DFT results

RPBE//rev-vdW-DF2 run on AlCl3 adsorbed on Al/Ir-terminated IrAl(110) precovered with 3.9 Al per nm², 1.02 nm² cell (remark: the same calculation in rev-vdW-DF2 missed its lab check on clean surfaces; it may split as it lands) finished: adsorption energy (negative if bound) = -1.58 eV, change in adsorption energy from the clean surface (positive if weaker) = -0.50 eV
DFT (r2SCAN) run on α-quartz O₂Si, (C_Si–Ga_Si) defect complex, most stable configuration of each charge state (remark: the supercell may bias an open shell's anisotropy; not checked against measurements) finished: slope of the formation energy with tensile biaxial strain in the (001) plane (charge 0) = 5 meV/%, slope of the formation energy with tensile strain under uniaxial stress along [100] (charge 0, minimum over orientations) = -35 meV/%, slope of the formation energy with tensile strain under uniaxial stress along [100] (charge 0, maximum over orientations) = 71 meV/%
r2SCAN+rVV10 run on YF3(010), ligand transfer F* + HCl → Cl* + HF, which hands Cl to a top Y atom (originally bonded to 8 F), 1.66 nm² cell finished: Cl-Y distance at the transition state (a bond that the reaction forms) = 3.81 Å, H-F distance at the transition state (a bond that the reaction forms) = 1.08 Å, H-Cl distance at the transition state (a bond that the reaction breaks) = 1.59 Å, F-Y distance at the transition state (a bond that the reaction breaks) = 3.74 Å, lower bound on the transition state's imaginary frequency = 60 cm-1
HSE06 ΔSCF on r2SCAN+rVV10 geometries run on hydroxylated monoclinic ZrO2(-111), with 4.5 bridging OH per nm², In atom (bonded to 3 C, and to O of the surface) of intact adsorbed InMe3, coverage 0.75 per nm² (remark: not checked against measurements; a bond of the surface opens) finished: core-level In 3d5/2 binding-energy shift (relative to In bonded to 3 C in gaseous InMe3) = -2.00 eV
r2SCAN ΔSCF on r2SCAN+rVV10 geometries run on bare m-HfO₂(1̄11) surface, C atom (in C2F3O2; bonded to 2 O and C) of reacted CF3COOH (split into C2F3O2 (on Hf) and H (on O)), at a coverage of 0.76/nm² (remark: its lab check passed, but had no case like this; other products may be lower; less sure, as electrons probably drifted into a level that the hole pulls down) finished: core-level C 1s binding energy (from the vacuum level of the adsorbate-free surface, calibrated to one measured line) = 294.27 eV
r2SCAN+rVV10//rev-vdW-DF2 run on reaction Al(CH3CH(CH2)CH3)3* → Al(CH3CH(CH2)CH3)2* + CH3CH(CH2)CH3* on Al/Cu-terminated η2-CuAl(001) (axes b < c < a) (remark: the same calculation in rev-vdW-DF2 missed its lab check; a pose with a barely broken bond is lower) finished: activation barrier from the adsorbed reactant = 0.24 eV
DFT (LDA) run on In-doped antipolar orthorhombic Pbca HfO₂ with 6.25% In on the cation sites and 1.56% charge-compensating O vacancies on the O sites, in-plane cell vectors of the polar phase's (111) plane scaled by -2% biaxial strain, own orientation of lowest energy, one special quasi-random Hf₃₀In₂O₆₃ cell (remark: not checked against measurements) finished: shortest edge of the pseudocubic cell = 4.928 Å, middle edge of the pseudocubic cell = 4.967 Å, longest edge of the pseudocubic cell = 5.146 Å
DFT (r2SCAN) run on a-In-Ga-O (cation ratio In:Ga = 1:1), Ga atom (bonded to 6 O; 3.74 Å from the defect) at an O vacancy with one H 3.2 Å away (charge -1; as H on metal; the missing O was bonded to 3 In and 1 Ga; the metals nearest to the vacant site are Ga at 1.7 Å, In at 1.8 Å, In at 2.5 Å, Ga at 3.6 Å and Ga at 3.7 Å) (remark: not checked against measurements; a learned potential made the glass; metals trap two of the electrons, and in HSE06 such forms are almost never as stable as charge +1; without the cell's charged background, about 0.2 eV higher per unit of positive charge; with the core hole its sign may differ) finished: initial-state Ga 1s binding-energy shift (relative to its element's mean in the defect-free film) = 0.31 eV, initial-state Ga 1s binding-energy shift (relative to the same atom without the defect) = 0.03 eV
r2SCAN+rVV10 run on slab of Si(111) in which every first-layer atom is bonded to one CH₃, etch step (*Si)3Si(CH3) + HF(g) → (*Si)2SiF(CH3) + *SiH (HF breaking the Si-Si back bond), supercell cross-section 1.15 nm² (remark: not checked against measurements) finished: reaction energy (from the separated reactants to the product, at the best site found) = -0.07 eV
harmonic transition-state theory on rev-vdW-DF2 run on reaction Al(CH3CH(CH2)CH3)3* → Al(CH3CH(CH2)CH3)2* + CH3CH(CH2)CH3* on Al/Ni-terminated NiAl(110) precovered with 1.2 iPr-amd per nm², 1.64 nm² cell, iPr-amd: N,N'-diisopropylacetamidinate (remark: this method missed its lab check on clean surfaces' barriers; getting through the layer probably has a higher barrier; may be too fast, as any rise to the separated fragments isn't counted) finished: log10 of the reaction probability per collision from the gas (300 °C, if the layer doesn't block it) = -6.7
dielectric-dependent r2SCAN hybrid on r2SCAN geometries run on AsGa in F4̄3m, non-dissociated screw dislocation, Burgers vector 1/2⟨110⟩, line along ⟨110⟩, core structure: shuffle set, in the middle of a six-membered ring, dipole array with cores 20 Å apart (remark: the same calculation in HSE06 missed its lab check) finished: highest filled level above the bulk valence band (with a bulk gap of 1.37 eV) = 0.18 eV, lowest empty level above the bulk valence band (with a bulk gap of 1.37 eV) = 1.07 eV
DFT (r2SCAN) run on Al₃Zr in I4/mmm, free-standing [100] NW (diameter 0.62 nm), D0₂₃ structure, repeat unit Al₅Zr₂ (7 atoms) (remark: magnetic here, unlike the bulk, perhaps spuriously) finished: largest atomic magnetic moment = 0.70 μB, lowest atomic magnetic moment (negative if opposed to the largest) = -0.07 μB, net sum of the atomic magnetic moments (per 7-atom cell) = 0.63 μB
DFT (r2SCAN) run on a-Ga-Zn-O (cation ratio Ga:Zn = 1:5), Ga atom (bonded to 4 O; 3.72 Å from the defect) at an O vacancy holding one H (charge +1; as H on metal; the missing O was bonded to 4 Zn; nearest metals Zn at 1.6 Å, Zn at 2.0 Å, Zn at 2.1 Å, Zn at 2.9 Å and Zn at 3.5 Å) (remark: such values missed their lab check; a learned potential made the glass) finished: quadrupole coupling C_Q of ⁷¹Ga = 7.8 MHz, field-gradient asymmetry η = 0.79
ωB97M-V/C-PCM//B3LYP-D4 with no outer waters and a literature proton hydration energy run on acid dissociation [Hf(H₃SiO₄)(OH)(H₂O)₅]²⁺ ⇌ [Hf(H₃SiO₄)(OH)₂(H₂O)₃]⁺ + H₂O + H⁺ in water, ligand, in any protonation state: silicate (remark: the same calculation in ωB97M-V/SMD missed its lab check) finished: pKa at 25 °C = -7.9
rev-vdW-DF2 run on hydroxylated α-Al₂O₃(0001) slab bearing 15.3 bridging OH per square nanometer of surface, band of the O-H stretch of hydrogen-bonded OH bonded to two Al (the lower in wavenumber of 2 such; one mode per cell) at the reacting site before the step O-H* + O-HfCl3* → (O)2HfCl2* + HCl (earlier: HfCl4 binds at O-H and loses Cl as HCl), supercell cross-section 1.4 nm² finished: mean length of the stretching bonds = 0.985 Å
hybrid DFT (HSE06) run on ordered In₀.₁₂₅Al₀.₈₇₅N in Cm, Ba_Al, chemically ordered alloy, 2a site, 4 N neighbors, mean bond length 1.91 Å (remark: not checked against measurements) finished: zero phonon line (electron capture at charge 0) = 3.19 eV, relaxation energy (electron capture at charge 0) = 0.71 eV, mean phonon energy (electron capture at charge 0) = 66 meV, lower bound on the Huang Rhys factor (electron capture at charge 0) = 10.7, classical barrier to nonradiative capture (electron capture at charge 0) = 2.17 eV, emission peak if radiative (electron capture at charge 0) = 2.48 eV
hybrid DFT (HSE06) run on ordered Hf₀.₅Zr₀.₅O₂ in Pc, (Y_Hf–Hᵢ) defect complex, polar orthorhombic phase, Hf and Zr in alternate (001) planes, charge -1, spin 1/2, about C1 symmetry, nucleus: Zr with 7 O at 2.10 to 2.30 Å and 1 H at 2.57 Å, with the most spin (remark: hardly checked against measurements for such a metal; this charge is never the stable one; much of the isotropic part may be the PAW potential's error; the isotropic part is numerically unsure by about 3 MHz; the orbital term is left out, and may be large; the isotropic part lacks core polarization) finished: principal ⁹¹Zr hyperfine value (smallest in size) = -2.80 MHz, principal ⁹¹Zr hyperfine value (middle in size) = 48.2 MHz, principal ⁹¹Zr hyperfine value (largest in size) = 49.1 MHz
harmonic transition-state theory on optB88-vdW//rev-vdW-DF2 run on Al(CH₃)₂Cl* → Al(CH₃)Cl* + CH₃* on CH₃-precovered (7.9 nm⁻²) Al/Rh-terminated RhAl(110), cell cross-section 1.01 nm^2 (remark: the same calculation in rev-vdW-DF2 missed its lab check on clean surfaces' barriers; may be too fast, as any rise to the separated fragments isn't counted) finished: log10 of the forward rate constant in s⁻¹ (200 °C) = -20.2, log10 of the forward rate constant in s⁻¹ (300 °C) = -15.0, log10 of the forward rate constant in s⁻¹ (400 °C) = -11.3, log10 of the reaction probability per collision from the gas (300 °C, if the layer doesn't block it) = -26.5
optB88-vdW//rev-vdW-DF2 run on CH3C(CH2)NCH adsorbed on Ni/Si-terminated NiSi(010) (axes b < a < c) (remark: the same calculation in rev-vdW-DF2 missed its lab check) finished: formation energy (against CH4(g), NH3(g) and H2(g)) = 3.04 eV
DFT-PBEsol run on polar orthorhombic (Pca21) HfO2 with Y on 6.25% of the cation sites and compensating vacancies on 1.56% of the O sites, (001) film at +2% biaxial strain, one quasi-random Hf30Y2O63 cell, uniform polarization reversal with oxygen crossing the cation planes, through Pbcm (remark: the same calculation in r2SCAN+rVV10 missed its lab check; real films switch at far lower fields) finished: intrinsic coercive field from the path's steepest slope (forward) = 17.7 MV/cm, intrinsic coercive field from the path's steepest slope (backward) = 17.3 MV/cm
DD-PBE0 on HSE06 geometries run on beta-CSi, Be_Si, 3C polytype, charge -1, spin 1/2, about C3v symmetry, nucleus: Si with 4 C at 1.86 to 1.90 Å, 4.87 Å from the atom with the most spin, mean of 3 alike finished: net spin on the atom (in its Voronoi cell) = 0.008 electrons
DFT (r2SCAN) run on Ca-doped Σ3(110) twist grain boundary in bcc molybdenum, Mo substitutional site, 1.2 Å off the boundary plane, 1 solute/0.84 nm² (remark: this method missed its lab check) finished: segregation energy from a substitutional site in bulk Mo (negative if bound) = -0.07 eV
PBEsol on rescaled r2SCAN geometries run on Al₃Pd₂ in P3̄m1, free-standing [21̄1̄0] NW (diameter 0.49 nm), 5 atoms/cell, cell formula Al₃Pd₂ (remark: partly reconstructed from the ideal cut) finished: density of states at the Fermi level = 0.354 states/(eV atom)
LAK on r2SCAN geometries run on a-In-Ga-O (cation ratio In:Ga = 2:1), In atom (bonded to 7 O; 3.75 Å from the defect) at interstitial H (charge -1; as a hydroxyl; nearest metals Ga at 2.3 Å, In at 2.4 Å, In at 2.5 Å, In at 2.7 Å and In at 2.8 Å) (remark: such values missed their lab check, which had only other elements; a learned potential made the glass; it may ionize in a larger cell; metals trap two of the electrons, and in HSE06 such forms are almost never as stable as charge +1) finished: quadrupole coupling C_Q of ¹¹⁵In = -187 MHz